Simulation summary

## Ca2SnTe3 (Immm)
PET-OMAD-S (machine-learned potential) results
bulk modulus: 39 GPa

## Hf2Zr2CN (Cmmm)
PET-OMAD-S (machine-learned potential) results
volume: 15.8 Å³ per atom

## MgCd3Te2SSe (Pm)
r2SCAN results
density: 4.973 g/cm³
mean distance to the nearest neighbour: 2.639 Å
lattice constant a: 7.214 Å
lattice constant b: 4.412 Å
lattice constant c: 7.636 Å
β of the conventional cell: 90.27 °

## ZrZnCu<sub>4</sub> (F-43m)
PET-OMat-S (machine-learned potential) results
bulk modulus: 126 GPa

## SrLu<sub>2</sub>S<sub>2</sub>H<sub>4</sub> (I4/mmm), +1% uniaxial strain along [100], other dimensions held
PBEsol results
remark: without LO-TO splitting
highest zone-center phonon frequency: 1090 cm⁻¹

## CoPd<sub>5</sub>GeSi<sub>2</sub> (Amm2)
HSE06 results
density of states within about 0.2 eV of the Fermi level: 0.297 states/eV per atom

## AgBiF<sub>4</sub> (I4<sub>1</sub>/amd)
PBEsol results
static dielectric constant: 24.7

## Sr<sub>2</sub>Fe<sub>2</sub>OS<sub>2</sub>H<sub>2</sub> (I4/mmm)
r2SCAN results
remark: without LO-TO splitting
highest zone-center phonon frequency: 955 cm⁻¹

## Sr<sub>4</sub>CdCuP<sub>2</sub>As<sub>2</sub> (Pm)
PBEsol results
elastic Debye temperature: 167.2 K

## InGa<sub>2</sub>AlAs<sub>4</sub> (R3m)
PBEsol results
lowest optical phonon at the zone centre (negative if imaginary): 40.80 cm⁻¹
mean lattice thermal conductivity at 300 K: 16.51 W/(m K)
lattice thermal conductivity across the c axis at 300 K: 19.24 W/(m K)
mean lattice thermal conductivity at 300 K with a single isotope of each element: 16.66 W/(m K)

## WTi2TaC4 (R3m)
MACE-MPA-0 (machine-learned potential) results
shear modulus (Hill average): 191.3 GPa
Young's modulus (Hill average): 478.6 GPa
elastic constant C11: 560.5 GPa
elastic constant C12: 177.4 GPa
elastic constant C13: 218.3 GPa
elastic constant C33: 531.1 GPa

## Mn<sub>2</sub>CoGe (F-43m)
PBEsol+DMFT results
largest lasting moment of a d shell in the paramagnet: 3.321 μB
largest instantaneous moment of a d shell: 3.525 μB